Formula, Space group, Method, Remark, Heat of formation [eV atom⁻¹]
AgAuIn3, P2/m, DFT-PBEsol, -, -0.09
Al5Co2Ru3, R-3m, DFT (r2SCAN), -, -0.67
SnMgSTe, Amm2, DFT (r2SCAN), -, -0.69
Fe7Ni, Fm-3m, hybrid DFT (HSE06), not the ground state, 0.03
Al3Rh8Mg4Si, Pm-3m, SevenNet-l3i5 (machine-learned potential), -, -0.84
SnPdAg, F-43m, DFT (r2SCAN), -, -0.18
Au2Ni7, P-62m, DFT (r2SCAN), -, 0.19
InTi8, I4/mmm, DFT-PBEsol, -, -0.07